Calculated properties

[PBEsol] RuCu2Al6 (P-3m1, no. 164), Cu-site Zn, 1-in-8 replacement: density of states within about 0.4 eV of the Fermi energy = 0.375 states/eV per atom
[LDA] NbRh3 (Pm-3m), Na substituting for Nb, 25% Na: density of states within about 0.4 eV of the Fermi energy = 0.835 states/eV per atom
[PBEsol] Y4PSe2S (P2/m), Cl substituting for S, 1 in 4: density of states within about 0.4 eV of the Fermi energy = 0.391 states/eV per atom
[r2SCAN] PdTl2 (I4/mcm, no. 140), Pd-site Pt, 1-in-8 replacement: density of states within about 0.4 eV of the Fermi energy = 0.410 states/eV per atom
[PBEsol] Ba3ScPb2O9 (P-3m1), neutral Ba vacancy (site 2 of 2), 30-atom cell: density of states within about 0.4 eV of the Fermi energy = 0.852 states/eV per atom
[PBEsol] LiSrZnF6 (P312, no. 149), neutral Li self-interstitial, supercell size: 27 atoms: density of states within about 0.4 eV of the Fermi energy = 0.646 states/eV per atom
[HSEsol] Sr2Ti2AsSbOF2 (I4mm, no. 107), O-site S, 1-in-4 replacement (remark: doubtful: the cells may differ in a second way, such as a distortion that only some of them made, so their differences needn't come from the stated change): density of states within about 0.4 eV of the Fermi energy = 0.116 states/eV per atom
[MGGAC] HfZr3N4 (C2/m), C substituting for N (next to 1 Hf and 5 Zr), 12.5% C: density of states within about 0.4 eV of the Fermi energy = 0.286 states/eV per atom
[r2SCAN] Sc5SiS5 (C2/m, no. 12), Sc-site Y (site 1 of 3), 1-in-20 replacement: density of states within about 0.4 eV of the Fermi energy = 0.221 states/eV per atom
[r2SCAN+SOC] TiMo3Se2Te6 (P3m1, no. 156), neutral Se vacancy (next to 3 Ti), supercell size: 36 atoms (remark: doubtful: a reported test of magnetic order or of stability may not show what is said of it): density of states within about 0.4 eV of the Fermi energy = 0.163 states/eV per atom
[PBEsol] U3As4 (I-43d, no. 220), As-site Sb, 1-in-16 replacement: density of states within about 0.4 eV of the Fermi energy = 2.130 states/eV per atom, degree of spin polarisation around EF = 75.46 %, total spin moment ms of the cell = 23.73 Bohr magnetons, maximum spin magnetic moment on a single atom = 1.762 Bohr magnetons
[r2SCAN] Ti2Co3NiSiGe3 (P1, no. 1): density of states within about 0.4 eV of the Fermi energy = 0.708 states/eV per atom, mixing energy relative to Ti2Co3NiSi4 and Ti2Co3NiGe4 in the C222 structure = 0.627 meV per atom
[r2SCAN] Ru3Co6Cu5 (P3m1, no. 156), Ru-site Ag (site 2 of 3), 16.7% Ag doping: density of states within about 0.4 eV of the Fermi energy = 0.764 states/eV per atom, degree of spin polarisation around EF = -24.37 %, maximum spin magnetic moment on a single atom = 1.932 Bohr magnetons
[r2SCAN] FeCoNi3 (P3m1, no. 156), Ni-site Ga (site 6 of 6), 16.7% Ga doping: density of states within about 0.4 eV of the Fermi energy = 0.901 states/eV per atom, degree of spin polarisation around EF = -66.04 %, total spin moment ms of the cell = 12.08 Bohr magnetons, maximum spin magnetic moment on a single atom = 2.811 Bohr magnetons
[MGGAC] Y2FeIn8 (Cmmm, no. 65), In-site Hg (site 2 of 3), 1-in-24 replacement: density of states within about 0.4 eV of the Fermi energy = 0.403 states/eV per atom, degree of spin polarisation around EF = -13.77 %, maximum spin magnetic moment on a single atom = 2.254 Bohr magnetons
[r2SCAN] Ti4In9Hg (Pm, no. 6), middle one of the dopant pairs (remark: doubtful: the average over energy may be far from the value at the Fermi level itself, and can even change the other way): density of states within about 0.4 eV of the Fermi energy = 0.671 states/eV per atom
[PBEsol] Ta3Nb4N7 (I4/mmm, no. 139): density of states within about 0.4 eV of the Fermi energy = 0.439 states/eV per atom, GH = 124.6 GPa, Young's modulus (Voigt–Reuss–Hill average) = 333.3 GPa, elastic stiffness coefficient c11 = 504.0 GPa, elastic stiffness coefficient c12 = 353.9 GPa, elastic stiffness coefficient c13 = 189.2 GPa
[MS-B86bl] ScIrCoB2 (I-4m2, no. 119), neutral Ir vacancy, supercell size: 25 atoms (remark: doubtful: the average over energy may be far from the value at the Fermi level itself, and can even change the other way): density of states within about 0.4 eV of the Fermi energy = 0.474 states/eV per atom
[HSE06] BaZnGe (Cmcm, no. 63): density of states within about 0.4 eV of the Fermi energy = 0.194 states/eV per atom
[LDA] Fe5Si3 (Im-3m): density of states within about 0.4 eV of the Fermi energy = 0.674 states/eV per atom, degree of spin polarisation around EF = 11.31 %, maximum spin magnetic moment on a single atom = 2.222 Bohr magnetons [experiment: Fe5Si3 (Mn5Si3 type, P63/mcm): ordered moment = 1.55 μB (for Fe, other of two inequivalent Fe sites)]
[TASK] HfSnS3Te (Cm, no. 8), neutral Hf vacancy (4-fold site), supercell size: 24 atoms: density of states within about 0.4 eV of the Fermi energy = 0.029 states/eV per atom
[PBEsol] Mg3Zr (P4/mmm, no. 123), neutral Mg self-interstitial, supercell size: 32 atoms: density of states within about 0.4 eV of the Fermi energy = 0.572 states/eV per atom
[r2SCAN+rVV10+SOC] Heusler LiRhGa2: density of states within about 0.4 eV of the Fermi energy = 0.337 states/eV per atom
[TASK] SrCaNi4Sn2 (P-6m2, no. 187), neutral Ni vacancy (7-fold site), supercell size: 32 atoms: density of states within about 0.4 eV of the Fermi energy = 0.579 states/eV per atom
[HSE06] Pt5SiBi (P4/mmm, no. 123) (remark: doubtful: the average over energy may be far from the value at the Fermi level itself, and can even change the other way): density of states within about 0.4 eV of the Fermi energy = 0.368 states/eV per atom
[HSE06] Ti4Nb4Si5Ge3 (Pm), neutral Nb vacancy (next to 4 Ge, 2 Nb, 4 Si and 2 Ti), 32-atom cell: density of states within about 0.4 eV of the Fermi energy = 0.447 states/eV per atom
[r2SCAN] Nb2Ni7 (C2/m): density of states within about 0.4 eV of the Fermi energy = 0.845 states/eV per atom
[HSE06] ZrTaSi (P4/nmm), neutral B interstitial, 24-atom cell: density of states within about 0.4 eV of the Fermi energy = 0.333 states/eV per atom
[WC] Hf3Ta2NbN6 (P3m1, no. 156), N-site O (site 4 of 6), 1-in-24 replacement: density of states within about 0.4 eV of the Fermi energy = 0.288 states/eV per atom
[r2SCAN] CrNi3S4 (P-43m): density of states within about 0.4 eV of the Fermi energy = 0.588 states/eV per atom, degree of spin polarisation around EF = -43.00 %, maximum spin magnetic moment on a single atom = 0.535 Bohr magnetons
[r2SCAN+SOC] Sc6PTe3Se2 (C2/m, no. 12), Sc-site Mo (site 2 of 2), 1-in-18 replacement: density of states within about 0.4 eV of the Fermi energy = 0.480 states/eV per atom
[r2SCAN] Ti10ZnSb5 (C2, no. 5), neutral Sb vacancy (next to 10 Ti), supercell size: 32 atoms (remark: doubtful: the average over energy may be far from the value at the Fermi level itself, and can even change the other way): density of states within about 0.4 eV of the Fermi energy = 0.901 states/eV per atom